{"compound": "perovskite-phase CaTiO3 with Sr occupying 4 of the Ca sites and Hf occupying 4 of the Ti sites in 8 formula units", "system": "single stress-free SQS cell, P1, axes apc ≤ bpc ≤ cpc", "method": "LDA", "remark": "not checked against measurements; the perovskite cell's tilts and polarity may come from its cation order", "largest deviation of a cell angle from 90° [degrees]": 0.1}
{"compound": "*SiI3CH3 → *CH3 + *SiI3 on the Si-terminated (110) facet of Mo5Si3", "method": "optB88-vdW//rev-vdW-DF2", "remark": "the same calculation in rev-vdW-DF2 missed its lab check; only an estimate, as no saddle converged", "activation barrier from the adsorbed reactant [eV]": 0.49, "energy of the transition state relative to the gas-phase reactant [eV]": -0.43}
{"compound": "hydrogen loss from adsorbed Si3H8 (Si3H8* → SiH3SiH2SiH2* + H*) on the Si-terminated C54-TiSi2(111) slab carrying 4.4 preadsorbed CH3CH(CH3)O/nm²", "system": "cell cross-section 1.36 nm^2", "method": "rev-vdW-DF2", "remark": "this method missed its lab check on clean surfaces' barriers; the layer has a lower arrangement that the search missed; the saddle has no imaginary mode on a rigid slab; the surface itself rearranges; counts from the reactant's rearranged layer; the top may be too high, as its layer is in a higher form than the reactant's; the search may have missed a lower arrangement of the layer; the barrier may be too low, as DFT didn't follow the whole path; it binds differently on the clean surface", "energy of the transition state less that on the clean surface, both relative to the gas [eV]": 2.30}
{"compound": "gaseous WClBr", "system": "name: bromochlorotungsten", "method": "G0W0@ωB97X-D3(BJ)//ωB97X-D3(BJ)", "remark": "not checked against measurements; a ground state's spin is unsure", "binding energy of occupied level 1 (counted from the highest, with levels of like energy grouped) [eV]": 8.1, "binding energy of occupied level 2 (counted from the highest, with levels of like energy grouped) [eV]": 9.2, "binding energy of occupied level 3 (counted from the highest, with levels of like energy grouped) [eV]": 9.4, "binding energy of occupied level 4 (counted from the highest, with levels of like energy grouped) [eV]": 11.1, "binding energy of occupied level 5 (counted from the highest, with levels of like energy grouped) [eV]": 11.5, "binding energy of occupied level 6 (counted from the highest, with levels of like energy grouped) [eV]": 12.0}
{"compound": "h-BN", "space_group": "P63/mmc", "system": "Be on B's site next to C on B's site, at the measured lattice, charge -1, spin 1/2, about Cs symmetry, nucleus: B with 3 N at 1.40 to 1.48 Å, 2.54 Å from the atom with the most spin", "method": "HSE06", "remark": "in a test radical the isotropic part was over 25% off the all-electron value", "isotropic ¹¹B hyperfine coupling a [MHz]": 3.09, "axial ¹¹B hyperfine coupling b (A∥ = a + 2b) [MHz]": 2.25}
{"compound": "β-Si3N4(0001) with 6.0 NH2/nm² and 6.0 NH/nm²", "system": "band of the antisymmetric N-H stretch of NH2 bonded to Si (one mode per cell) at the reacting site after the step N-H* + HfBr4 → N-HfBr3* + HBr, supercell cross-section 1.5 nm²", "method": "r²SCAN+rVV10", "remark": "the product may have lower forms", "mean length of the stretching bonds [Å]": 1.012, "Cartesian force constant between the bond's two atoms (along the bond) [eV/Å²]": 41.7}
{"compound": "amorphous SiO2 surface with 4.1 fluorine atoms per square nanometer", "system": "etch step (*O)SiF3 + CHF3(g) → *OCHF2 + SiF4(g) (CHF3 breaking the last Si-O back bond; once the site has reacted with 2 HF), reacting Si initially has nearest neighbors F at 1.56, 1.57 and 1.57 Å and O at 1.60 Å and loses its bond to the one at 1.60 Å, 1.45 nm² cell", "method": "HSE06-D3(BJ)//r²SCAN+rVV10", "remark": "not checked against measurements; a better way to the gas may need less; one patch of a glass that a learned potential made; one site of one small amorphous model; the surface is metastable, as it has a lower form", "desorption energy of the gaseous product [eV]": 0.27}
{"compound": "NH3 adsorbed on the Al/Cu-terminated (101) surface of θ-CuAl2", "method": "rev-vdW-DF2", "remark": "this method missed its lab check", "adsorption energy (negative if bound) [eV]": -0.86}
{"compound": "Pd adatom on Cu(100)", "method": "transition-state theory on RPBE with r²SCAN+rVV10's prefactor", "remark": "the same calculation in r2SCAN+rVV10 missed its lab check on barriers; the prefactor is assumed, and may be tenfold off", "rate per path of exchange with a surface atom (25 °C) [s⁻¹]": 0.026, "rate per path of exchange with a surface atom (100 °C) [s⁻¹]": 17, "rate per path of exchange with a surface atom (250 °C) [s⁻¹]": 29000, "rate per path of exchange with a surface atom (400 °C) [s⁻¹]": 1.8e+06}
{"compound": "carbon at an interstitial site near the interface of nitrided SiO2 with the polar basal faces of 4H-SiC", "system": "5.6 Å into the amorphous SiO2 from interface 1, the Si face, (0001), of 4H-SiC against nitrided SiO2, bonded to 1 O + 1 Si at charge +2, bonded to 1 O + 2 Si at charge -1", "method": "HISS", "remark": "one site in one model; includes a wider rearrangement of the stack; the same calculation in HSE06 missed its lab check", "effective correlation energy U (charge 0) [eV]": 3.41}
{"compound": "reaction Rh(CH2CHCH2)(CO)2* → Rh(CH2CHCH2)(CO)* + CO* on the Al/Rh termination of RhAl(110) precovered by Al(CH3) at 4.0 per nm²", "system": "cell cross-section 1.01 nm^2", "method": "harmonic transition-state theory on r²SCAN+rVV10//rev-vdW-DF2", "remark": "the same calculation in rev-vdW-DF2 missed its lab check on clean surfaces' barriers", "log10 of the backward rate constant in s⁻¹ (300 °C, per site at unit coverages)": 3.4, "log10 of the reaction probability per collision from the gas (300 °C, if the layer doesn't block it)": 0.0}
{"compound": "gaseous SnMeCl2", "system": "name: dichloro(methyl)tin", "method": "binary-encounter-Bethe (BEB) theory on G0W0 levels//ωB97X-D3(BJ)", "remark": "not checked against measurements", "total electron-impact ionization cross section at 70 eV [Å²]": 14.3, "total electron-impact ionization cross section at 100 eV [Å²]": 13.4, "total electron-impact ionization cross section at 200 eV [Å²]": 10.1, "total electron-impact ionization cross section at 500 eV [Å²]": 5.69, "total electron-impact ionization cross section at 1000 eV [Å²]": 3.39}
{"compound": "diamond (C)", "system": "point defect Fe_C, defect charge -1, electron spin 1/2, point symmetry close to C_3v", "method": "HSE06", "net spin on all the C atoms [electrons]": 0.31, "net spin on all the Fe atoms [electrons]": 0.69}
{"compound": "monoclinic Ga2O3", "system": "C_O–Sn_Ga center, charge state +1, O site with 3 Ga neighbours at 1.84–1.94 Å and Ga site with 6 O neighbours at 1.94–2.07 Å", "method": "r²SCAN", "remark": "such values missed their lab check", "initial-state O 1s binding-energy shift from the perfect crystal (one atom 2.1 Å from the defect's centre) [eV]": 2.63, "initial-state O 1s binding-energy shift from the perfect crystal (mean over 2 atoms 2.3 Å from the defect's centre) [eV]": 0.47, "initial-state O 1s binding-energy shift from the perfect crystal (mean over 2 atoms 2.5 Å from the defect's centre) [eV]": 0.68, "initial-state O 1s binding-energy shift from the perfect crystal (one atom 3.0 Å from the defect's centre) [eV]": 0.59, "initial-state O 1s binding-energy shift from the perfect crystal (one atom 3.2 Å from the defect's centre) [eV]": 0.58, "initial-state O 1s binding-energy shift from the perfect crystal (mean over 2 atoms 3.7 Å from the defect's centre) [eV]": 0.14}
{"compound": "GaN", "system": "Cd_Ga–Cd_Ga center, charge +1, spin 3/2, about C1 symmetry, nucleus: N with 3 Ga at 1.94 to 1.96 Å and 1 Cd at 2.23 Å, 3.6 Å from the atom with the most spin", "method": "r²SCAN on HSE06 geometries", "quadrupole coupling eQVzz/h of ¹⁴N [MHz]": 0.74, "net spin on the atom (in its Voronoi cell) [electrons]": 0.236}
{"compound": "initially bare cubic TaN(100), then modified (N replaced by O: 7.8 per nm²)", "system": "recoil ejection of O from the surface, kick along the outward normal to the O atom, which has 2 O-Ta bonds to the surface and is outermost, 0.77 nm² cell at 0 K", "method": "r²SCAN", "remark": "not checked against measurements", "frozen-atom removal energy (to take neutral O far away with every atom frozen) [eV]": 8.71}
{"compound": "zinc-blende AlP", "space_group": "F-43m", "system": "point defect Ni_i, with 1 × 10²⁰ cm⁻³ of charge-neutral defects", "method": "PBEsol (partly with r²SCAN force constants) + T-matrix and Boltzmann transport", "remark": "the same calculation in r2SCAN missed its lab check", "mean phonon-defect scattering rate from the force-constant change alone (1 THz) [ns⁻¹]": 0.014, "mean phonon-defect scattering rate from the force-constant change alone (1.5 THz) [ns⁻¹]": 0.11, "mean phonon-defect scattering rate from the force-constant change alone (2 THz) [ns⁻¹]": 0.62, "mean phonon-defect scattering rate from the force-constant change alone (3 THz) [ns⁻¹]": 56, "mean phonon-defect scattering rate from the force-constant change alone (4 THz) [ns⁻¹]": 78, "mean phonon-defect scattering rate from the force-constant change alone (6 THz) [ns⁻¹]": 55}
{"compound": "Si vacancy plus added H near the amorphous SiO2/amorphous InGaZnO4 interface", "system": "1.8 Å into the a-SiO2 from interface 1", "method": "HISS", "remark": "one site in one model; the passivant doesn't stay bonded at the defect; includes a wider rearrangement of the stack; its depth differs with its charge; the same calculation in HSE06 missed its lab check", "transition level above valence band of amorphous InGaZnO4 (+3/+1) [eV]": 0.73}
{"compound": "zinc-blende InSb", "space_group": "F-43m", "system": "Nb on In's site, in the growth that favours it most, with chemical potentials relative to the elements of -0.46 eV for Nb and -0.12 eV for In", "method": "r²SCAN+rVV10 with HSE06 band edges", "remark": "an unsure finite-size correction; a lower state may be missing; the defect may not keep this charge in a larger cell; not checked against measurements", "formation energy with Fermi level at valence band top (charge +2) [eV]": 2.37}
{"compound": "ScN", "space_group": "Fm-3m", "system": "under uniaxial tension along [111], all other stress components relaxed", "method": "r²SCAN", "remark": "past the first instability in r2SCAN", "strain energy (at 40% tensile strain) [meV/atom]": 1744.1, "strain energy (at 42.5% tensile strain) [meV/atom]": 1907.4, "strain energy (at 45% tensile strain) [meV/atom]": 2068.1}
{"compound": "bare InN(0001)-2×2 surface with In adatoms", "system": "reaction NH2N(CH3)2(g) → NH2* + N(CH3)2* (dissociative adsorption; NH2 goes to the In rest atom and N(CH3)2 to the In adatom) at an adatom and the nearest rest atom (bare In and bare In), periodic surface cell, 1.30 nm²", "method": "HSE06-D3(BJ)//r²SCAN+rVV10", "remark": "r2SCAN+rVV10 missed its lab check on barriers; its electronic state is in doubt", "transition-state energy (relative to the separated reactants) [eV]": -0.50, "reverse barrier [eV]": 2.26}
{"compound": "chlorinated α-Al2O3(0001) (5.1 terminal Cl/nm², 5.1 bridging OH/nm²)", "system": "Si atom (in C4H13N2Si; bonded to H and 2 N, and to O of the surface) of the adsorbed product of the step O-H* + SiH(NMe2)3 → O-SiH(NMe2)2* + HNMe2, surface concentration Γ = 0.73 nm⁻²", "method": "HSE06 ΔSCF on r²SCAN+rVV10 geometries", "remark": "its lab check passed, but had no case like this; the product may have lower forms", "core-level Si 2p3/2 binding energy (from the vacuum level of the adsorbate-free surface, calibrated to one measured line) [eV]": 108.78}
{"compound": "defect complex of an oxygen vacancy and an added selenium atom near the a-Al2O3/a-InGaZnO4 heterointerface", "system": "0.2 Å into the a-InGaZnO4 from interface 1", "method": "HSE06", "remark": "one site in one model; the glass itself may hold the carrier; the passivant doesn't stay bonded at the defect; includes a wider rearrangement of the stack; its depth differs with its charge; this method missed its lab check", "transition level above valence band of amorphous InGaZnO4 (+4/+2) [eV]": 2.28}
{"compound": "MgZnO2(Pmc21):Si_Mg 6.25%, 1.3×10²¹ cm⁻³", "system": "ordered alloy supercell, periodic charge-neutral doping, pristine r2SCAN lattice constants, SOC not included", "method": "r²SCAN", "remark": "not checked against measurements", "Fermi level above the conduction band edge (undoped host with as many electrons in rigid bands) [eV]": 1.563, "density of states at the Fermi level (undoped host with as many electrons in rigid bands) [per eV per cm³]": 3.4e+21}
{"compound": "monoclinic ZrO2", "space_group": "P21/c", "system": "Ga on Zr's site next to Ti on Zr's site, charge -1, atom: O with 1 Ti at 1.99 Å, 2 Zr at 2.15 to 2.21 Å and 1 Ga at 2.47 Å, 2.0 Å from the defect", "method": "PBEsol ΔSCF on r²SCAN geometries", "remark": "such values missed their lab check", "core-level O 1s binding-energy shift (relative to the same site in the perfect crystal) [eV]": -0.57, "core-level O 1s binding-energy shift (relative to the mean over O's sites in the perfect crystal) [eV]": -0.35}
{"compound": "Si(100)-(2×1), with one H on each dimer atom", "system": "reaction Si-H* + BEt3 → Si-BEt2* + C2H6 (ligand exchange on a hydrogen-ended surface), 1.18 nm² cell", "method": "r²SCAN+rVV10", "remark": "its k-points omit Γ, so the gap may be too wide", "lowest unoccupied level of the slab (after the step, with any gaseous product gone, relative to vacuum) [eV]": -3.25}
{"compound": "oxidative addition Ru(C6H6)(g) + PH3(g) → RuH(C6H6)(PH2)(g)", "method": "PBE0-D3(BJ)//ωB97X-D3(BJ) (ωB97X-V for some structures)", "remark": "the same calculation in ωB97M-V missed its lab check on activation energies", "activation enthalpy at 298 K (from separated reactants, singlet path) [kJ/mol]": -116.6}
{"compound": "AlH(CH3)2 adsorbed on Al-terminated RuAl(100) precovered with 3.1 cyclopentadienyl (Cp) per nm²", "system": "cell cross-section 1.61 nm^2", "method": "RPBE//rev-vdW-DF2", "remark": "the same calculation in rev-vdW-DF2 missed its lab check on clean surfaces; an adsorbed state may be short-lived", "adsorption energy (negative if bound) [eV]": -0.11}
{"compound": "bare Mo(110)", "system": "band of the umbrella of CH3 bonded to three Mo (mixed with the antisymmetric deformation of CH3 bonded to three Mo; one mode per cell) at the reacting site after the step AlMe2(OiPr) → AlMe(OiPr)* + Me*, 1.1 nm² cell", "method": "rev-vdW-DF2", "remark": "not checked against measurements; the product may have lower forms", "infrared intensity (per cell, field normal to the surface) [km/mol]": 8.3}
{"compound": "H-for-O substitution in amorphous HfO2 and amorphous SiO2 sandwiched between TiN(001) electrodes with 1.7 extra O per nm²", "system": "2.1 Å from the electrode's outer plane at interface 2 (with the amorphous SiO2), at a site bonded to 1 Si + 1 Ti, 8.6×10¹³ per cm²", "method": "PBEsol", "remark": "one site in one model; not checked against measurements", "formation energy at the electrode's Fermi level (against H2 molecules and O2 molecules) [eV]": 3.98}
{"compound": "P42/nmc Hf0.5Zr0.5O2 containing 6.25 cation% Al, 3.12 cation% Ti and compensating vacancies on 1.56% of O sites", "system": "zero stress, one Zr15Hf14Al2TiO63 special quasirandom structure (SQS)", "method": "HSE06", "remark": "not checked against measurements; the tetragonal cell is distorted, and is tetragonal only on average", "calculated band gap (counting any defect levels) [eV]": 5.0}
{"compound": "reaction Ir(C2H4)2(acac)* → Ir(CH3C(O)CC(CH3)O)(C2H4)2* + H* on Ir(211) precovered with 2.2 B per nm²", "system": "1.82 nm² cell, acac: acetylacetonate", "method": "harmonic transition-state theory on RPBE//rev-vdW-DF2", "remark": "it may split as it lands; may be too fast, as any rise to the separated fragments isn't counted", "log10 of the forward rate constant in s⁻¹ (200 °C)": 6.2, "log10 of the forward rate constant in s⁻¹ (300 °C)": 7.4, "log10 of the forward rate constant in s⁻¹ (400 °C)": 8.2}